Simulation summary

compound	symmetry	system	theory	remark	magnetization M [Bohr magnetons per atom]
MnB2GeO6	R-3	ferromagnetic	DFT-PBEsol	-	0.50
PbCuPt2O6	Cmmm	-	mTASK	-	0.07
LaIrSbO6	P312	(0001) plane strained biaxially by -4.5%, remaining dimensions unchanged	vdW-DF2	-	0.11
C6H15Cl3CuN2O	Pna21	pressurized to 0.5 GPa	B1WC	-	0.04
W2MoVTe8	P3m1	-	mBEEF	-	0.08
Fe4PtNi	P6/mmm	+2% biaxial strain in the (0001) plane	DFT-PBEsol	-	1.50
MnAu9Cu2	P4/mmm	pressurized to 15 GPa	DFT-PBEsol	-	0.36
Ba2LuRuO6	Fm-3m	started as P-1	DFT-HSE06	not the ground state	0.30